First-principles data

## self-supporting (101)-cut sheet of tetragonal anatase (I41/amd) TiO2 made up of 6 layers of cations, clean surface
r2SCAN+rVV10 results
remark: not checked against measurements
surface stress f along the 3.77 Å cell axis (f > 0 for tension): 2.34 N/m
surface stress ⊥ 3.77 Å cell edge (+ tensile, − compressive): 0.47 N/m
shear surface stress along the 3.77 Å cell edge (absolute value): 0.00 N/m